| Compound | Symmetry | Method | Remark | Result |
|---|---|---|---|---|
| Cd<sub>2</sub>MgSTe<sub>2</sub> | P3m1 | DFT-PBEsol | - | elastic tensor component C<sub>13</sub> 30.58 GPa; elastic tensor component C<sub>33</sub> 72.91 GPa; elastic tensor component C<sub>44</sub> 10.75 GPa; isotropic Poisson ratio (VRH) 0.359; polycrystalline P-wave velocity 3.557 km s⁻¹; S-wave velocity of the polycrystalline material 1.667 km s⁻¹ |
| ScTaP<sub>2</sub> | R-3m | DFT-PBEsol | - | elastic tensor component C<sub>13</sub> 108.9 GPa; elastic tensor component C<sub>33</sub> 217.5 GPa; elastic tensor component C<sub>44</sub> 123.3 GPa; isotropic Poisson ratio (VRH) 0.257; polycrystalline P-wave velocity 5.988 km s⁻¹; S-wave velocity of the polycrystalline material 3.423 km s⁻¹ |
| Zr<sub>2</sub>InN | R-3m | DFT-PBEsol | - | elastic tensor component C<sub>13</sub> 93.95 GPa; elastic tensor component C<sub>33</sub> 239.9 GPa; elastic tensor component C<sub>44</sub> 74.29 GPa; isotropic Poisson ratio (VRH) 0.267; polycrystalline P-wave velocity 5.705 km s⁻¹; S-wave velocity of the polycrystalline material 3.214 km s⁻¹ |
| Hf<sub>2</sub>C | R-3m | DFT (r2SCAN) | - | elastic tensor component C<sub>13</sub> 67.03 GPa; elastic tensor component C<sub>33</sub> 258.1 GPa; elastic tensor component C<sub>44</sub> 30.10 GPa; isotropic Poisson ratio (VRH) 0.326; polycrystalline P-wave velocity 4.138 km s⁻¹; S-wave velocity of the polycrystalline material 2.103 km s⁻¹ |
| KLi2LaP2 | P-3m1 | DFT-PBEsol | - | elastic tensor component C<sub>13</sub> 17.35 GPa; elastic tensor component C<sub>33</sub> 44.62 GPa; elastic tensor component C<sub>44</sub> 22.49 GPa; isotropic Poisson ratio (VRH) 0.181; polycrystalline P-wave velocity 4.828 km s⁻¹; S-wave velocity of the polycrystalline material 3.013 km s⁻¹ |
| Ba<sub>2</sub>GaAl | R3m | DFT-PBEsol | - | elastic tensor component C<sub>13</sub> 3.41 GPa; elastic tensor component C<sub>33</sub> 27.86 GPa; elastic tensor component C<sub>44</sub> 2.77 GPa; direction-averaged ω<sub>p</sub> 1.640 eV; Drude plasma energy ħω_p along the c axis 1.697 eV; product of resistivity and electron mean free path, averaged over directions 59.79 10⁻¹⁶ Ω m² |
| MgSc<sub>2</sub>Cd | P4/mmm | DFT-PBEsol | - | elastic tensor component C<sub>13</sub> 57.32 GPa; elastic tensor component C<sub>33</sub> 78.37 GPa; elastic tensor component C<sub>44</sub> 64.10 GPa; direction-averaged ω<sub>p</sub> 3.294 eV; ħω_p,ab 2.893 eV; Drude plasma energy ħω_p along the c axis 3.977 eV |
| GaSiO<sub>3</sub> | P-31m | DFT-PBEsol | - | elastic tensor component C<sub>13</sub> 77.03 GPa; elastic tensor component C<sub>33</sub> 216.2 GPa; elastic tensor component C<sub>44</sub> 51.27 GPa; isotropic Poisson ratio (VRH) 0.286; polycrystalline P-wave velocity 7.634 km s⁻¹; S-wave velocity of the polycrystalline material 4.178 km s⁻¹ |
| scandium oxysulphide | P-3m1 | DFT-PBEsol | - | elastic tensor component C<sub>13</sub> 97.23 GPa; elastic tensor component C<sub>33</sub> 246.3 GPa; elastic tensor component C<sub>44</sub> 95.52 GPa; isotropic Poisson ratio (VRH) 0.275; polycrystalline P-wave velocity 8.093 km s⁻¹; S-wave velocity of the polycrystalline material 4.505 km s⁻¹ |
| SrRh<sub>2</sub>Zn | R-3m | optPBE-vdW | - | elastic tensor component C<sub>13</sub> 14.78 GPa; elastic tensor component C<sub>33</sub> 108.5 GPa; elastic tensor component C<sub>44</sub> 8.86 GPa; direction-averaged ω<sub>p</sub> 2.279 eV; ħω_p,ab 2.675 eV; Drude plasma energy ħω_p along the c axis 1.126 eV |
| CdHgZn2Te4 | I-4 | DFT-PBEsol | - | elastic tensor component C<sub>13</sub> 37.96 GPa; elastic tensor component C<sub>33</sub> 60.26 GPa; elastic tensor component C<sub>44</sub> 25.38 GPa; isotropic Poisson ratio (VRH) 0.321; polycrystalline P-wave velocity 3.317 km s⁻¹; S-wave velocity of the polycrystalline material 1.702 km s⁻¹ |
| BaCd<sub>2</sub> | P6/mmm | DFT (r2SCAN) | doubtful: it relaxed to a cell whose proportions differ from the given one's by over 8% | elastic tensor component C<sub>13</sub> 19.76 GPa; elastic tensor component C<sub>33</sub> 25.07 GPa; elastic tensor component C<sub>44</sub> 7.76 GPa; isotropic Poisson ratio (VRH) 0.344; polycrystalline P-wave velocity 2.571 km s⁻¹; S-wave velocity of the polycrystalline material 1.253 km s⁻¹ |